First-principles data

Crystal  Symmetry  Functional  Volume [Å³ per atom]
trigonal RhCu2  P-3m1  PET-OMat-S (machine-learned potential)  13